Calculated properties

| crystal | system | functional | remark | A_iso(⁶⁹Ga) [MHz] | axial hyperfine coupling constant b of ⁶⁹Ga (with A∥ = a + 2b) [MHz] |
|---|---|---|---|---|---|
| gallium nitride | (Mn_Ga–As_N) defect complex, charge 0, spin 2, about C3v symmetry, nucleus: Ga with 3 N at 1.93 to 1.94 Å and 1 As at 2.30 Å, 3.86 Å from the atom with the most spin, mean of 3 alike | PBEsol on HSE06 geometries | the isotropic part lacks core polarization | 11.9 | 1.18 |